Computed values

At the HSE06 level, Rb₂Hg₂CrBr₄ in I4/mmm, no. 139 shows a calculated least direct gap of 2.02 eV and a calculated band gap with spin-orbit coupling of 1.87 eV.

According to r2SCAN+rVV10, GaSbS in Cmc2₁, no. 36 has a permittivity at 633 nm (ε1) of 0.89 and a permittivity at 633 nm (ε2) of 2.3.

According to r2SCAN, VCoPd6 in P4/mmm has a resistivity times mean free path along worst axis of 16.2 ×10⁻¹⁶ Ω m².

At the r2SCAN level, LaYGe₂ in Pmc2₁, no. 26 shows a mean Bader basin volume (La) of 24.2 Å³, a mean Bader basin volume (Y) of 18.6 Å³ and a mean Bader basin volume (Ge) of 28.5 Å³.

According to r2SCAN, ordered AuIn₀.₅Al₀.₅ in R3̄m, no. 166 has a nearest neighbours (Au–Al) of 2.63 Å and a nearest neighbours (Au–In) of 2.94 Å.

At the r2SCAN level, ScCoSb in P6̄2m, no. 189 shows a states at the Fermi level of 0.18 per eV per atom.

At the r2SCAN level, VAgAu₄ in Pmmm, no. 47 (remark: metallic, and in good metals electrons carry most of the heat) shows a bulk over shear modulus of 4.46, a longitudinal sound speed of 3.39 km/s, a transverse sound speed of 1.41 km/s, a mean sound speed of 1.59 km/s, a Debye temperature of 184 K and a minimum lattice thermal conductivity of 0.52 W/(m K).

At the r2SCAN+rVV10 level, ordered Cs₀.₅K₀.₅Cl₃ in P2/m, no. 10 shows an energy above hull of 25 meV/atom, a cohesive energy of 2.48 eV/atom and a density of 2.81 g/cm³.

According to r2SCAN+rVV10, K2(O2)Cl2 in P-3m1 has a site moments (O) of 0.57 μB.

According to r2SCAN, Pb₂ScSbO₆ in C2/c, no. 15 has a distance to the next valence band of 0.16 eV.

At the r2SCAN shifted to the HSE06 gap level, Li₂BeSiS₄ in I4̄, no. 82 shows an onset of direct absorption at 1 per μm of 4.99 eV, a calculated onset above band gap of 0.75 eV, an onset of direct absorption at 10 per μm of 5.40 eV, a direct absorption at 589 nm of 0.00 per μm and an efficiency of an ideal solar cell 0.5 μm thick by direct absorption of 0.0 %.

At the r2SCAN+rVV10 level, Na₂CaPbBr₆ in R3, no. 146 shows an energy above hull of 23 meV/atom, a cohesive energy of 3.35 eV/atom, a density of 4.08 g/cm³ and a formation energy with spin-orbit coupling of -1.671 eV/atom.